formula, method, migration barrier [eV]
"boron jump along Si(1+)-Si(1+)-O in model A of the SiO2/Si(110) interface (entry 30: Si-Si distance 2.36 Å, Si-O-Si angle 143°) with an applied strain of -1.2%", HSE06 hybrid DFT, 0.88